At the PET-OMAD-S (machine-learned potential) level, neutral V_{Ta} in TiHfTaSe6 (No. 1) (36-atom cell, from the pure elements) (remark: doubtful: it includes the strain energy of another functional's geometry) shows a defect formation energy of 3.27 eV. According to r2SCAN+D4, a neutral Sb vacancy (next to 2 Al and 2 In) in InAl3AsSb3 (Pm) (32-atom cell) (remark: doubtful) has a total spin magnetic moment of the cell of 0.147 μB and a largest local magnetic moment (spin contribution) of 0.018 μB. At the PBEsol+D3(BJ) level, a neutral Al interstitial in Ga3Al4P7 (R3) (28-atom cell, from the pure elements) (remark: doubtful: it includes the strain energy of another functional's geometry) shows a defect formation energy of 3.33 eV. According to rev-vdW-DF2, neutral V_{Cu} (next to 1 Au, 1 In and 6 Sn) in Au2Cu3InSn6 (No. 148) (24-atom cell, from the pure elements) (remark: doubtful: it includes the strain energy of another functional's geometry) has a defect formation energy of -0.27 eV. According to r2SCAN+D3(BJ), a sheet of InBiS (C2/m) (1 layer) has a cleavage energy of 0.35 J m⁻². At the HSE06 level, Au8Ag3In2 (No. 65) shows a D(E) averaged from about 0.4 eV below to about 0.4 eV above E_F of 0.269 states/eV per atom. According to optB88-vdW, neutral V_{C} (next to 6 W) in NbWAlC (No. 164) (32-atom cell, from the pure elements) (remark: doubtful: it includes the strain energy of another functional's geometry) has a defect formation energy of -0.34 eV. At the HSE12s level, Hf4InN3 (P63/mmc) shows a D(E) averaged from about 0.4 eV below to about 0.4 eV above E_F of 0.200 states/eV per atom. According to MACE-MPA-0+D3(BJ) (machine-learned potential), MgO3 (Aea2) has a volume of 9.7 Å^3/atom. According to MACE-MPA-0 (machine-learned potential), the (001) surface of Pd2B (Pnnm) (6.2 Å film) has a surface energy per unit area of 1.77 J m⁻². According to PBEsol, Fe2Pt3Ni(110) (No. 123) (3.8 Å film) has an electron work function of 5.23 eV. At the LDA level, ordered Mg0.25Cd0.75S0.25Te0.75 (No. 160) shows a calculated smallest direct gap of 0.422 eV.